cesium barium fluoride CsBaF3 (space group R-3) by DFT-r2SCAN -> D_calc 4.14 g/cm3, atomisation energy per atom 4.65 eV/atom
europium copper cobalt oxide Eu2CuCoO6 (space group C2/m) by r²SCAN+U -> D_calc 7.80 g/cm3, E_hull (compound itself excluded from the hull) 50 meV atom⁻¹, DOS at the Fermi level 0.37 per eV per atom
AgHg3Te3I (space group Cm) by DFT-r2SCAN -> D_calc 7.07 g/cm3, E_hull (compound itself excluded from the hull) 31 meV atom⁻¹, atomisation energy per atom 1.74 eV/atom
Sr2HfZrO6 (space group I4/m) by DFT-r2SCAN -> D_calc 6.51 g/cm3, E_hull (compound itself excluded from the hull) 8 meV atom⁻¹, atomisation energy per atom 6.88 eV/atom
CsCl-type LaZn by DFT-r2SCAN -> D_calc 6.42 g/cm3, E_hull (compound itself excluded from the hull) -8 meV atom⁻¹, atomisation energy per atom 3.03 eV/atom, DOS at the Fermi level 0.98 per eV per atom
rhombohedral lead zirconium oxide (space group R3m) by DFT (LDA) -> D_calc 8.13 g/cm3; vs expt.: PbZrO3 (Pbam): density 8.3 g/cm³
lutetium manganese carbide LuMnC2 (space group P6_3/mmc), nonmagnetic calculation by DFT-r2SCAN -> D_calc 9.74 g/cm3, atomisation energy per atom 5.87 eV/atom, DOS at the Fermi level 0.817 per eV per atom
Nd-Ag-Bi compound NdAgBi2 (space group P4/nmm) by r²SCAN+rVV10 -> D_calc 10.25 g/cm3, E_hull (compound itself excluded from the hull) -20 meV atom⁻¹, DOS at the Fermi level 0.31 per eV per atom